Simulation summary

According to r²SCAN-D4/SMD//B3LYP-D4, the aqueous oxidation of the Ge-H bond of GeH2(GeH3)-H (a cluster model of germanium) by ClO⁻ (3 further explicit waters, etchant at 1 mol/L, one-step oxidation) (remark: this method missed its lab check; the change with temperature is unreliable; B3LYP-D4 and ωB97M-V disagree, so the saddle may be misplaced; only the oxidant's O transfer was searched, and its Cl transfer may be much faster; ωB97M-V's barriers for Ge and SiGe are far above those from measured etch rates) has a log10 k (Eyring, per bond, k in s⁻¹, 80 °C, 1 M etchant) of -0.3.